Computed values

Within r²SCAN+rVV10 with HSE06 band edges, cubic calcium(111)/monoclinic zinc metavanadate (201) (remark: this method failed a lab check: a barrier's change between two metals on one substrate) is found to have a ΦBn of 0.40 eV and a ΦBp of 3.19 eV.
Within r2SCAN meta-GGA, PdSn4 on SiGe(001) is found to have a specific interfacial energy of 0.57 J/m2.
Within r²SCAN+rVV10, cubic cobalt disilicide (111)/CrVO4-type indium vanadate (010) (remark: this method failed a lab check: work of separation) is found to have an interfacial work of separation of 1.78 J/m2.
crystalline MoNbN2 on an a-HfSiO4 substrate was studied in r2SCAN meta-GGA (remark: a learned potential made the glass), where its Φm,vac (separated metal slab) equals 3.168 eV and its W_sep (unrelaxed) equals 1.560 J/m2.
Within r²SCAN with HSE06 band edges, Ti on InAlAs2(110) (remark: this method failed a lab check: a barrier's change between two contacts on one III–V crystal; this method failed a lab check: a barrier's change between two nitrides or other such compounds on Si or Ge) is found to have a ΦBn of 0.35 eV and a ΦBp of 1.01 eV.
the In0.25Al0.75As/AlAs0.9375Sb0.0625 heterojunction on a (001) InP substrate was studied in HSE06 with spin–orbit coupling, where its electron barrier from In0.25Al0.75As into AlAs0.9375Sb0.0625 equals -0.170 eV, its hole barrier from In0.25Al0.75As into AlAs0.9375Sb0.0625 equals -0.024 eV, its calculated band gap Eg of In0.25Al0.75As equals 1.753 eV and its calculated band gap Eg of AlAs0.9375Sb0.0625 equals 1.559 eV.
L-Mg2NF(001)/cubic iridium triphosphide (100) was studied in r²SCAN+rVV10, where its interfacial work of separation equals 1.53 J/m2, its shortest distance across the interface equals 1.71 Å and its interface dipole equals -2.72 eV.
Within r²SCAN with HSE06 band edges, crystalline Ir3Zn on an a-Al2O3 substrate, with 7 O/nm² at the interface (remark: a learned potential made the glass; doubtful) is found to have a ΦBp of 2.501 eV.
Pnma Ni3B(010) on R-3m Ge4As2Te7(0001) was studied in r²SCAN+rVV10 with HSE06 band edges (remark: this method failed a lab check: a barrier's change between two metals on one substrate), where its ΦBp equals -0.08 eV.
Nb2AlC on an α-Ga2O3(0001) substrate was studied in r²SCAN with HSE06 band edges (remark: this method failed its lab check), where its ΦBn equals -0.01 eV and its ΦBp equals 4.63 eV.
Within r²SCAN+rVV10 with HSE06 band edges, γ-Mg2GeO4(110) with a cation-ordered rock-salt lithium orthoniobate (110) overlayer is found to have a hole barrier from Li3NbO4 into Mg2GeO4 of 0.26 eV and an electron barrier from Mg2GeO4 into Li3NbO4 of 0.49 eV.
crystalline PdTc on an a-Al2O3 substrate, with 2 O/nm² at the interface was studied in r2SCAN meta-GGA (remark: a learned potential made the glass; this method failed its lab check), where its effective work function equals 5.225 eV.
magnesium on an InAlP2(110) substrate was studied in r2SCAN meta-GGA, where its specific interfacial energy equals -0.73 J/m2.
Within r²SCAN+rVV10, Pd(001) on SrO(110) (rock salt structure) (remark: this method failed a lab check: a work of adhesion's change between two substrates) is found to have an interfacial work of separation of 1.57 J/m2, a work of adhesion (limited to the metal's work of cohesion) of 1.57 J/m2 and a Young's contact angle of 104 °.
Fd-3m LaMg2(100) on P63/mmc SrCuAs(10-10) was studied in r²SCAN+rVV10 with HSE06 band edges (remark: this method failed a lab check: a barrier's change between two metals on one substrate), where its ΦBn equals 0.47 eV and its ΦBp equals 0.05 eV.
Within r²SCAN+rVV10, trigonal tin disulfide (0001)/t-HfO2(101) is found to have an interfacial work of separation of 0.47 J/m2, a shortest distance across the interface of 3.06 Å and an interface dipole of -0.71 eV.
the calcium fluoride (110) (fluorite type)–tin(100) interface was studied in r²SCAN+rVV10 (remark: this method failed a lab check: a work of adhesion's change between two substrates), where its interfacial work of separation equals 0.34 J/m2, its work of adhesion (limited to the metal's work of cohesion) equals 0.34 J/m2 and its Young's contact angle equals 115 °.
R-3m LiPb(11-20) on Pnma Fe3C(010) was studied in r²SCAN+rVV10, where its interfacial work of separation equals 2.09 J/m2, its shortest distance across the interface equals 2.70 Å and its contact potential difference equals -0.61 eV.
Within r²SCAN+rVV10 with HSE06 band edges, cubic boron phosphide (110) with an orthorhombic perovskite barium titanate (010) overlayer is found to have a hole barrier from BaTiO3 into BP of -2.82 eV and an electron barrier from BP into BaTiO3 of -1.25 eV.
Pu2C3-type yttrium sesquicarbide (100)/tetragonal K2HgO2(001) was studied in r²SCAN+rVV10 with HSE06 band edges (remark: this method failed a lab check: a barrier's change between two metals on one substrate), where its ΦBn equals 0.64 eV and its ΦBp equals 2.65 eV.
Within r²SCAN with HSE06 band edges, Nb3Pt on an a-SiO2 substrate (remark: a learned potential made the glass; doubtful) is found to have a ΦBp of 5.114 eV.
Within r²SCAN+rVV10, tantalum(111)/hafnium diselenide monolayer is found to have a Wad (unrelaxed) of 1.873 J/m2, an equilibrium interlayer distance deq of 1.901 Å, a WF of the contact of 3.749 eV and an E_vac(with sheet) − E_vac(without sheet) of 1.091 eV.
Within r²SCAN with HSE06 band edges, HfGe on a germanium(111) substrate is found to have a ΦBn of 0.10 eV and a ΦBp of 0.55 eV.
Within r²SCAN+rVV10 with HSE06 band edges, scandium(10-10)/α-In2Se3 monolayer (tetrahedral indium down) (remark: the sheet didn't stay whole; this method failed a lab check: a barrier's change between two contacts, against spectra) is found to have a ΦBn of 0.398 eV and a ΦBp of 1.139 eV.